crystal  system  theory  remark  IE of occupied level 1, numbered from the top with degenerate levels merged [eV]  IE of occupied level 2, numbered from the top with degenerate levels merged [eV]  IE of occupied level 3, numbered from the top with degenerate levels merged [eV]  IE of occupied level 4, numbered from the top with degenerate levels merged [eV]  IE of occupied level 5, numbered from the top with degenerate levels merged [eV]  IE of occupied level 6, numbered from the top with degenerate levels merged [eV]
gaseous TaO  name: tantalum monoxide  G0W0@ωB97X-D3(BJ)//ωB97X-D3(BJ)  not checked against measurements  7.7  8.2  8.4  12.7  12.9  27.7
gaseous (CH2SiH3)2  name: 1,4-disilabutane  G0W0@ωB97X-D3(BJ)//ωB97X-D3(BJ)  -  10.4  12.3  12.3  13.3  13.3  13.7
gaseous CF2CFCF2  name: pentafluoroallyl radical  G0W0@ωB97X-D3(BJ)//ωB97X-D3(BJ)  not checked against measurements  8.2  11.0  11.7  15.4  16.2  16.5
gaseous Nb(vinyl)Cl4  name: tetrachloro(vinyl)niobium  G0W0@ωB97X-D3(BJ)//ωB97X-D3(BJ)  not checked against measurements  10.4  10.9  11.3  11.6  11.9  12.6